Computed values

formula  system  functional  remark  ⁶⁹Ga isotropic hyperfine coupling [MHz]  ⁶⁹Ga anisotropic hyperfine parameter b (A∥ = a + 2b) [MHz]
gallium(III) nitride  Si_N center, charge 0, spin 1/2, about C1 symmetry, nucleus: Ga with 4 N at 1.93 to 1.95 Å, 4.94 Å from the atom with the most spin  PBEsol on HSE06 geometries  the isotropic part lacks core polarization  29.3  3.17